AM05 predicts that a neutral Ge-on-Si antisite defect in rhombohedral Mg4SiGe (space group No. 166) (biaxially strained by +1.6% in the (0001) plane ({111} in cubic notation), cell of 24 atoms, elemental reference states) (remark: doubtful: it includes the strain energy of another functional's geometry) has a defect formation energy of -0.37 eV.
LDA gives a neutral Sn vacancy in rutile SnO2 (space group P42/mnm) (24-atom cell, Sn-rich) (remark: doubtful: it includes the strain energy of another functional's geometry) a defect formation energy of 12.56 eV.
LDA predicts that a neutral Ta-on-Nb antisite in Ta2NbC3 (space group P-3m1) (24-atom cell, from the pure elements) has a defect formation energy of -0.07 eV.
r²SCAN+D3(BJ) gives a neutral Se-on-S antisite (site 3 of 3) in Hf3Zr2S3Se7 (space group P3m1) (45-atom cell, from the pure elements) a defect formation energy of 0.49 eV.
LDA predicts that a neutral Sn interstitial in monoclinic Zr2Sn2S7Se (space group No. 8) (24-atom cell, μi = μi(pure element)) (remark: doubtful: it includes the strain energy of another functional's geometry) has a defect formation energy of -1.35 eV.
PBEsol predicts that a neutral N vacancy defect (site 2 of 8) in monoclinic Ge3Si3N8 (space group No. 6) (28-atom cell, μi = μi(pure element)) has a defect formation energy of 3.32 eV.
PBEsol gives a neutral Ga-on-Sb antisite in zinc-blende GaSb (space group F-43m) (32-atom cell, Ga-rich) (remark: doubtful) a defect formation energy of 0.50 eV.
r²SCAN gives a neutral N interstitial in trigonal titanium niobium carbide TiNbC (space group No. 156) (27-atom cell, μi = μi(pure element)) a defect formation energy of -3.79 eV.
PET-OMAD-S (machine-learned potential) predicts that a neutral Li interstitial in rhombohedral ZnGeAs2 (space group No. 160) (28-atom cell, μi = μi(pure element)) has a defect formation energy of -0.94 eV.
MACE-MPA-0+D3(BJ) (machine-learned potential) gives a neutral N vacancy defect (site 2 of 3) in orthorhombic scandium indium nitride Sc3InN4 (space group No. 47) (32-atom cell, μi = μi(pure element)) a defect formation energy of 2.52 eV.
r²SCAN+D3(BJ)-ATM predicts that a neutral P-on-Ti antisite defect in a sheet of TiPBr (36-atom cell, μi = μi(pure element)) (remark: doubtful: it includes the strain energy of another functional's geometry) has a defect formation energy of 2.19 eV.
PBE predicts that a neutral Sn vacancy defect (next to 1 Ge and 3 Si) in trigonal Sn2GeSi (space group No. 156) (in-plane strain: -0.75% biaxial, plane: (0001), cell size: 36 atoms, μi = μi(pure element)) (remark: doubtful) has a defect formation energy of 1.45 eV.
PBE gives a neutral Au vacancy defect in L12 PdAu3 (space group No. 221) (supercell size: 32 atoms, chemical potential limit: Au-rich) (remark: doubtful: it includes the strain energy of another functional's geometry) a defect formation energy of 0.58 eV.
PBE predicts that a neutral Sn-on-Pb antisite (site 2 of 2) in Pb3Ti2SnO9 (space group Cmm2) (30-atom cell, from the pure elements) has a defect formation energy of 0.08 eV.
PBE+D3(BJ) gives a neutral Cl-on-Br antisite defect in tetragonal Li2ClBr (space group No. 123) (32-atom cell, μi = μi(pure element)) (remark: doubtful: it includes the strain energy of another functional's geometry) a defect formation energy of -0.36 eV.
LDA gives a neutral Al vacancy defect (site 4 of 4) in monoclinic TiNb2Al9 intermetallic (space group No. 12) (24-atom cell, μi = μi(pure element)) a defect formation energy of 2.56 eV.
LDA predicts that a neutral C vacancy defect in trigonal Ge3Si2C (space group No. 156) (24-atom cell, μi = μi(pure element)) (remark: doubtful: it includes the strain energy of another functional's geometry) has a defect formation energy of -2.34 eV.
PBE predicts that a neutral Pb-on-Se antisite defect in tetragonal Li4PbSe2I2 (space group No. 123) (36-atom cell, μi = μi(pure element)) (remark: doubtful: it includes the strain energy of another functional's geometry) has a defect formation energy of 4.30 eV.
PBE gives a neutral Ru vacancy defect in tetragonal NbRu2Al intermetallic (space group No. 123) (32-atom cell, μi = μi(pure element)) a defect formation energy of 2.25 eV.
PET-OMat-S (machine-learned potential) gives a neutral Cl vacancy defect (5-fold site) in hexagonal rubidium chromium chloride Rb3Cr2Cl9 (space group No. 194) (28-atom cell, μi = μi(pure element)) a defect formation energy of 2.26 eV.
LDA predicts that a neutral Ag vacancy defect in rhombohedral AuAg intermetallic (space group No. 166) (supercell size: 32 atoms, chemical potential limit: Au-rich) (remark: doubtful: it includes the strain energy of another functional's geometry) has a defect formation energy of 1.75 eV.
r²SCAN gives a neutral O vacancy defect (site 4 of 8) in monoclinic magnesium zinc oxide MgZn7O8 (space group No. 6) (32-atom cell, μi = μi(pure element)) a defect formation energy of 4.25 eV.
r²SCAN predicts that a neutral O vacancy defect (site 2 of 4) in orthorhombic Hf2SnSiO8 (space group No. 35) (24-atom cell, μi = μi(pure element)) has a defect formation energy of 5.19 eV.
LDA gives a neutral H interstitial in Ti6AlSiC4 (space group P-6m2) (48-atom cell, from the pure elements) (remark: doubtful: it includes the strain energy of another functional's geometry) a defect formation energy of -0.67 eV.